Computed values

| Formula | System | Theory | Remark | Result |
|---|---|---|---|---|
| low-density non-crystalline InGaZnO$_4$ (mass density 5.53 g/cm³) | H atom (neighbours Ga at 1.65 Å (which has 3 O), Zn at 1.76 Å (3 O); nearest O at 2.78 and 2.80 Å) at an O vacancy holding two H (charge 0; as two H on metals; the missing O was bonded to 1 In and 2 Ga; nearest metals Ga at 1.6 Å, In at 2.2 Å, Ga at 2.5 Å, Zn at 2.9 Å and Ga at 3.6 Å) | HSE06 on r2SCAN geometries | such values missed their lab check, which had only other elements; a learned potential made the glass | quadrupole coupling C_Q of ²H 0.077 MHz; field-gradient asymmetry η 0.18 |
| polar o-phase (Pca21) HfO$_2$ (100) film with 6 layers of metal ions and vacuum on both sides | polar axis c, with 3 H2O taken up on each face per 25 Å² cell | r2SCAN+rVV10 | not checked against measurements; some molecules are loosely bound and turn easily; sensitive to the arrangement of H | mean bond length of O bound to 3 cations (at the face with the lower vacuum level) 2.12 Å; mean Bader charge of O bound to 3 cations (at the face with the lower vacuum level) -1.33 e; mean bond length of OH bound to 1 cation (at the face with the lower vacuum level) 2.12 Å; mean Bader charge of OH bound to 1 cation (at the face with the lower vacuum level) -0.68 e; mean bond length of OH bound to 2 cations (at the face with the lower vacuum level) 2.13 Å; mean Bader charge of OH bound to 2 cations (at the face with the lower vacuum level) -0.67 e |